Q: What does r2SCAN meta-GGA give for an In atom (bonded to 6 O; 3.35 Å from the defect) at an O vacancy holding one H (charge -1; as H on metal; the missing O was bonded to 2 In and 1 Zn; nearest metals In at 1.5 Å, In at 1.8 Å, Zn at 2.1 Å, Ga at 3.3 Å and Zn at 3.5 Å) in a-InGaZnO$_{4}$ at a low density of 5.24 g/cm³ (remark: such values missed their lab check, which had only other elements; a learned potential made the glass; it may ionize in a larger cell; metals trap two of the electrons, and in HSE06 such forms are almost never as stable as charge +1)?
A: The quadrupole coupling C_Q of ¹¹⁵In is -115 MHz and the field-gradient asymmetry η is 0.12.

Task: estimate the LAK ΔSCF on r²SCAN geometries result for a Hf atom (bonded to 6 O at 2.04 to 2.23 Å; 2.1 Å from the defect's centre; 3.2 Å into the monoclinic HfO2(010) from the electrode's outer plane) at an O vacancy (4.4 Å into the monoclinic HfO2(010) from the electrode's outer plane) in a stack of sandwich of m-phase HfO$_{2}$(010) between molybdenum (110) slabs (oxygen content raised by 5.6 atoms per nm²) (remark: atoms' shifts narrowly missed their lab check; one small model of the interface; the frozen core made Hf's shifts 21% too large in test molecules).
Answer: core-level Hf 4f binding-energy shift (relative to the same atom without the defect) -0.56 eV